Simulation summary

Calculations on NaZn4N3 in R-3m (carriers: holes, per-atom: 0.1) with DFT (PBEsol) yield a critical temperature for superconductivity with p-type doping of 0.1 holes per atom of 0.0 K, a superconducting transition temperature from anisotropic theory with 0.1 holes per atom of 0.0 K, an electron-phonon coupling constant λ at a doping of 0.1 holes per atom of 0.29 and an Allen–Dynes logarithmic average frequency (0.1 holes/atom) of 17.6 meV.